{"formula": "NbAsP", "sg": "Cm", "xc": "DFT-PBE", "volume [Å³ per atom]": 17.4}
{"formula": "Sb2SSeI2", "sg": "P21/m", "case": "neutral Se-on-S antisite, 24-atom cell, from the pure elements", "xc": "PBE+D3(BJ)", "E_f [eV]": 0.23}